## a-InGaZnO (In:Ga:Zn = 2:2:1), Zn atom (bonded to 4 O; 2.60 Å from the defect) at interstitial H (charge +1; as a hydroxyl; nearest metals Ga at 2.4 Å, In at 2.5 Å, Ga at 2.5 Å, Zn at 2.6 Å and Ga at 2.9 Å)
LAK on r²SCAN geometries results
remark: such values missed their lab check; a learned potential made the glass
QCC C_Q for Zn-67: 15.2 MHz

## fluorine substituting for oxygen in amorphous indium zinc oxide with In:Zn = 2:1, on a fourfold-coordinated O site with In neighbors at 2.10, 2.18, 2.26 and 2.26 Å in the defect-free host
HISS results
remark: a learned potential made the glass; not checked against measurements; one site in one model
reaction energy Er for occupying the vacant O site from ½F2 (charge state going from 0 to +1, electron chemical potential at the CBM, negative if downhill): -4.91 eV
reaction energy Er for occupying the vacant O site from ½F2 (charge state going from +2 to +1, electron chemical potential at the CBM, negative if downhill): -4.85 eV